First-principles data

r²SCAN run on tetragonal BaRe2Si2 (space group No. 139) finished: formation energy = -0.2 eV/atom
r²SCAN run on La4Cu4O4Se3S (space group P4mm) finished: formation energy = -2.2 eV/atom
r2SCAN+rVV10 run on ZrTeS (space group P213) finished: formation energy = -1.3 eV/atom
r2SCAN+rVV10 run on trigonal Cs3As2Cl9 (space group No. 164) finished: formation energy = -1.6 eV/atom
r²SCAN run on monoclinic MgGeS3 (space group No. 9) finished: formation energy = -0.9 eV/atom
r²SCAN run on orthorhombic CsLiSO4 (space group No. 62) finished: formation energy = -2.1 eV/atom
r²SCAN run on Cs2Pd3Hg5 (space group R-3m) finished: formation energy = -0.3 eV/atom
r²SCAN run on tetragonal LaFeCoSi2 (space group No. 119) finished: formation energy = -0.6 eV/atom
r2SCAN+rVV10 run on hexagonal Hg2NBr finished: formation energy = 0.1 eV/atom [lab value: Hg2NBr (phase not stated): formation enthalpy = 15 kcal/mol]
r2SCAN+rVV10 run on tetragonal LiIrP (space group No. 129) finished: formation energy = -0.7 eV/atom
r²SCAN run on ErTa3S6 (space group P6322) finished: formation energy = -1.6 eV/atom
r2SCAN+rVV10 run on trigonal Na2ZrN2 (space group No. 164) finished: formation energy = -0.9 eV/atom
r²SCAN run on rhombohedral CaCo3 (space group No. 166) finished: formation energy = 0.1 eV/atom
r2SCAN+rVV10 run on Lu3InTe5 (space group P21/m) finished: formation energy = -1.3 eV/atom
r2SCAN+rVV10 run on cubic CsFe(CN)3 (space group No. 225) finished: formation energy = -0.2 eV/atom
r²SCAN run on monoclinic La2Ru2Al (space group No. 14) finished: formation energy = -0.5 eV/atom
r2SCAN+rVV10 run on Ba5Al4Si4H6 (space group R-3m) finished: formation energy = -0.6 eV/atom
GGA-PBE run on cubic Pa3As (space group No. 221) finished: formation energy = -0.5 eV/atom
r2SCAN+rVV10 run on Be2Ga2S5 (space group P-4) finished: formation energy = -1.0 eV/atom
r2SCAN+rVV10 run on tetragonal BaCaSb (space group No. 139) finished: formation energy = -1.2 eV/atom
r²SCAN run on perovskite NaSbO3 (space group Pnma) finished: formation energy = -1.7 eV/atom
r2SCAN+rVV10 run on orthorhombic BaCS3 (space group No. 33) finished: formation energy = -0.9 eV/atom
r²SCAN run on orthorhombic Co2Ni3RuP3 (space group No. 38) finished: formation energy = -0.5 eV/atom
r2SCAN+U run on brannerite-type ZnV2O6 (space group C2/m) finished: formation energy = -2.2 eV/atom
r2SCAN+rVV10 run on rhombohedral BaPb(BO3)2 (space group No. 148) finished: formation energy = -2.4 eV/atom
r2SCAN+rVV10 run on tetragonal Ta2NbPb (space group No. 129) finished: formation energy = 0.1 eV/atom
r2SCAN+U+rVV10 run on orthorhombic FeOCl (space group No. 59) finished: formation energy = -1.4 eV/atom [lab value: formation enthalpy = -407.1 kJ/mol (298 K)]
r²SCAN run on trigonal CaBe2P2 (space group No. 164) finished: formation energy = -0.9 eV/atom
r2SCAN+rVV10 run on Li2PdO3 (space group C2/m) finished: formation energy = -1.5 eV/atom
r²SCAN run on hexagonal CuBe2O2F (space group No. 194) finished: formation energy = -2.5 eV/atom
r²SCAN run on Th2Zn3Sb3N2 (space group Imm2) finished: formation energy = -0.9 eV/atom
optB86b-vdW run on NaGaP2S6 (space group P312) finished: formation energy = -0.5 eV/atom